DFT results

clean (0001) facet of Ru, bis(ethylcyclopentadienyl)ruthenium adsorbed on a full inhibitor layer of ethanol (bound by EtOH → C2H5O* + ½ H2; 5.7 per nm²), slab cell with a surface area of 1.57 nm² | transition-state theory on r²SCAN+rVV10 (remark: not checked against measurements; with estimated vibrations) | Ea(molecular desorption, 250 °C) in the Arrhenius rate law 0.54 eV | log10(A_des / s⁻¹) for molecular desorption at 250 °C 18.2 | common logarithm of k_des in s⁻¹ for the molecularly adsorbed species leaving intact at 150 °C 11.8 | common logarithm of k_des in s⁻¹ for the molecularly adsorbed species leaving intact at 250 °C 13.0
amorphous Si3N4 with 4.3 NH2 and 4.3 NH per nm², tricarbonyl(trimethylenemethane)ruthenium adsorbed on a full inhibitor layer of butanal (bound by butanal → C4H8O*; 0.9 per nm²), 1.16 nm² cell | transition-state theory on HSE06-D3(BJ)//r²SCAN+rVV10 (remark: not checked against measurements; one patch of a glass that a learned potential made; the slab has a lower form; with estimated vibrations) | Ea(molecular desorption, 250 °C) in the Arrhenius rate law 0.71 eV | common logarithm of k_des in s⁻¹ for the molecularly adsorbed species leaving intact at 150 °C 9.1 | common logarithm of k_des in s⁻¹ for the molecularly adsorbed species leaving intact at 250 °C 10.7 | common logarithm of k_des in s⁻¹ for the molecularly adsorbed species leaving intact at 350 °C 11.8
bare TiN(100), MoOF4 adsorbed on a full inhibitor layer of acetylacetone (enol) (bound by Hacac → C5H7O2* + ½ H2; 3.4 per nm²), less one molecule per cell,, 1.78 nm² cell | transition-state theory on rev-vdW-DF2//r²SCAN+rVV10 (remark: not checked against measurements; its electronic state is in doubt; with estimated vibrations) | Ea(molecular desorption, 400 °C) in the Arrhenius rate law 2.75 eV | common logarithm of k_des in s⁻¹ for the molecularly adsorbed species leaving intact at 250 °C -8.2 | common logarithm of k_des in s⁻¹ for the molecularly adsorbed species leaving intact at 400 °C -2.2 | common logarithm of k_des in s⁻¹ for the molecularly adsorbed species leaving intact at 550 °C 1.5
bare W(110), (cyclopentadienyl)tris(dimethylamido)hafnium adsorbed on a full inhibitor layer of trimethoxy(propyl)silane (bound by Si(nPr)(OMe)3 → SiC5H13O2* + CH2O* + ½ H2; 2.0 per nm²), 1.48 nm² cell | transition-state theory on optB88-vdW//r²SCAN+rVV10 (remark: not checked against measurements; with estimated vibrations) | Ea(molecular desorption, 250 °C) in the Arrhenius rate law 1.05 eV | common logarithm of k_des in s⁻¹ for the molecularly adsorbed species leaving intact at 150 °C 6.6 | common logarithm of k_des in s⁻¹ for the molecularly adsorbed species leaving intact at 250 °C 9.0 | common logarithm of k_des in s⁻¹ for the molecularly adsorbed species leaving intact at 350 °C 10.6
amorphous SiO2 with 4.1 OH per nm², tetraisopropoxohafnium adsorbed on a full inhibitor layer of (dimethylamino)trimethylsilane (bound by SiMe3(NMe2) + H* → SiC3H9* + C2H7N; 2.8 per nm²), 1.45 nm² cell | transition-state theory on HSE06-D3(BJ)//r²SCAN+rVV10 (remark: not checked against measurements; one patch of a glass that a learned potential made; the slab has a lower form; with estimated vibrations) | Ea(molecular desorption, 250 °C) in the Arrhenius rate law 0.80 eV | common logarithm of k_des in s⁻¹ for the molecularly adsorbed species leaving intact at 150 °C 10.3 | common logarithm of k_des in s⁻¹ for the molecularly adsorbed species leaving intact at 250 °C 12.2
bare Mo(110), Mo(CO)6 adsorbed on a full inhibitor layer of benzotriazole (bound by benzotriazole → C6H5N3*; 2.0 per nm²), less one molecule per cell,, 1.54 nm² cell | transition-state theory on rev-vdW-DF2//r²SCAN+rVV10 (remark: not checked against measurements; the adsorbed molecule has taken so much charge that it has all but reacted; with estimated vibrations) | Ea(molecular desorption, 250 °C) in the Arrhenius rate law 4.91 eV | common logarithm of k_des in s⁻¹ for the molecularly adsorbed species leaving intact at 150 °C -37.9 | common logarithm of k_des in s⁻¹ for the molecularly adsorbed species leaving intact at 250 °C -26.7 | common logarithm of k_des in s⁻¹ for the molecularly adsorbed species leaving intact at 350 °C -19.2
bare Cu(111), pinacolborane adsorbed, 0.88 nm² cell | transition-state theory on r²SCAN+rVV10 | Ea(molecular desorption, 250 °C) in the Arrhenius rate law 0.65 eV | log10(A_des / s⁻¹) for molecular desorption at 250 °C 16.5 | common logarithm of k_des in s⁻¹ for the molecularly adsorbed species leaving intact at 150 °C 8.8 | common logarithm of k_des in s⁻¹ for the molecularly adsorbed species leaving intact at 250 °C 10.3 | common logarithm of k_des in s⁻¹ for the molecularly adsorbed species leaving intact at 350 °C 11.3 | common logarithm of k_des in s⁻¹ for the molecularly adsorbed species leaving intact at 450 °C 12.0
OH-terminated amorphous TiO2 (4.1 OH nm⁻²), trimethoxy(propyl)silane adsorbed, slab cell with a surface area of 1.46 nm² | transition-state theory on HSE06-D3(BJ)//r²SCAN+rVV10 (remark: not checked against measurements; one patch of a glass that a learned potential made) | Ea(molecular desorption, 250 °C) in the Arrhenius rate law 1.38 eV | common logarithm of k_des in s⁻¹ for the molecularly adsorbed species leaving intact at 150 °C 4.0 | common logarithm of k_des in s⁻¹ for the molecularly adsorbed species leaving intact at 250 °C 7.2 | common logarithm of k_des in s⁻¹ for the molecularly adsorbed species leaving intact at 350 °C 9.3 | common logarithm of k_des in s⁻¹ for the molecularly adsorbed species leaving intact at 450 °C 10.8
OH-terminated amorphous Al2O3 (7.2 OH nm⁻²), C6H6 adsorbed, slab cell with a surface area of 1.11 nm² | transition-state theory on r²SCAN+rVV10 (remark: not checked against measurements; includes a surface proton's move; one patch of a glass that a learned potential made; the slab has a lower form) | Ea(molecular desorption, 250 °C) in the Arrhenius rate law 0.56 eV | log10(A_des / s⁻¹) for molecular desorption at 250 °C 15.2 | common logarithm of k_des in s⁻¹ for the molecularly adsorbed species leaving intact at 150 °C 8.5 | common logarithm of k_des in s⁻¹ for the molecularly adsorbed species leaving intact at 250 °C 9.8 | common logarithm of k_des in s⁻¹ for the molecularly adsorbed species leaving intact at 350 °C 10.6 | common logarithm of k_des in s⁻¹ for the molecularly adsorbed species leaving intact at 450 °C 11.2
hydroxylated m-ZrO2(-111) surface (4.5 bridging OH/nm²), tetrakis(dimethylamido)zirconium adsorbed on a full inhibitor layer of bis(dimethylamino)dimethylsilane (bound by SiMe2(NMe2)2 + H* → SiC4H12N* + C2H7N; 2.3 per nm²), less one molecule per cell,, slab cell with a surface area of 1.33 nm² | transition-state theory on optB88-vdW//r²SCAN+rVV10 (remark: not checked against measurements; with estimated vibrations) | Ea(molecular desorption, 250 °C) in the Arrhenius rate law 1.97 eV | common logarithm of k_des in s⁻¹ for the molecularly adsorbed species leaving intact at 150 °C 1.8 | common logarithm of k_des in s⁻¹ for the molecularly adsorbed species leaving intact at 250 °C 6.3 | common logarithm of k_des in s⁻¹ for the molecularly adsorbed species leaving intact at 350 °C 9.3
OH-terminated amorphous HfO2 (6.7 OH nm⁻²), (cyclopentadienyl)tris(dimethylamido)hafnium adsorbed on a full inhibitor layer of 1,3-dimethylimidazol-2-ylidene (bound by IMe + H* → C5H9N2*; 0.8 per nm²), slab cell with a surface area of 1.19 nm² | transition-state theory on optB88-vdW//r²SCAN+rVV10 (remark: not checked against measurements; it binds more strongly between the inhibitors; one patch of a glass that a learned potential made; with estimated vibrations) | Ea(molecular desorption, 250 °C) in the Arrhenius rate law 1.32 eV | common logarithm of k_des in s⁻¹ for the molecularly adsorbed species leaving intact at 150 °C 8.5 | common logarithm of k_des in s⁻¹ for the molecularly adsorbed species leaving intact at 250 °C 11.4
bare C54-TiSi2(001), HfCl4 adsorbed on a full inhibitor layer of butanal (bound by butanal → C4H7O* + H*; 3.8 per nm²), less one molecule per cell,, 1.57 nm² cell | transition-state theory on optB88-vdW//r²SCAN+rVV10 (remark: not checked against measurements; the inhibitors move aside, over an unknown barrier; the slab has a lower form; with estimated vibrations) | Ea(molecular desorption, 250 °C) in the Arrhenius rate law 1.65 eV | common logarithm of k_des in s⁻¹ for the molecularly adsorbed species leaving intact at 150 °C -2.0 | common logarithm of k_des in s⁻¹ for the molecularly adsorbed species leaving intact at 250 °C 1.8 | common logarithm of k_des in s⁻¹ for the molecularly adsorbed species leaving intact at 350 °C 4.3